{"compound": "Ca4F8H", "space_group": "R-3m", "method": "DFT (r2SCAN)", "r2SCAN harmonic volumetric specific heat at 298 K [MJ/(m³·K)]": 2.78}